DFT results

According to DFT (PBEsol), the band of the Si-O stretch of O bonded to Si and Zn (mixed with the Zn-O stretch of O bonded to Si and Zn; one mode per cell) at the reacting site before the step Zn-O-H* + HfCl4 → Zn-O-HfCl3* + HCl (earlier: ZnMe2 binds at O-H and loses Me as CH4, then H2O replaces the grafted group's Me with OH, releasing CH4) on α-cristobalite SiO2(101) with 4.9 single silanols per nm² (1.6 nm² cell) (remark: not checked against measurements; rough, from few k-points) has a total in-plane IR intensity per cell (both components added) of 150 km/mol. At the rev-vdW-DF2 level, the band of the Si-N stretch of N bonded to two C, Hf and Si (one mode per cell) at the reacting site after the step HfCp(NMe2)3 → Hf(C5H5)(NMe2)2* + NMe2* on bare Si(100), with buckled dimers (p(2×2)) (1.2 nm² cell) (remark: not checked against measurements; the product may have lower forms) shows an IR intensity per cell with the field normal to the surface of 2.7 km/mol. According to r2SCAN+rVV10, the band of the skeletal bend at N bonded to two C and Si (mixed with the torsion of CH3 bonded to C; skeletal bend at CH2 bonded to C and N; the 3rd highest in wavenumber of 3 such; one mode per cell) at the reacting site before the step O-SiH2(NEt2)* + H2O → O-SiH2(OH)* + HNEt2 (earlier: SiH2(NEt2)2 binds at O-H and loses NEt2 as HNEt2) on a-InGaZnO4 terminated by OH at an areal density of 6.9 nm⁻² (1.2 nm² cell) (remark: not checked against measurements; one small patch, and a learned potential made the glass) has an IR intensity per cell with the field normal to the surface of 0.0 km/mol.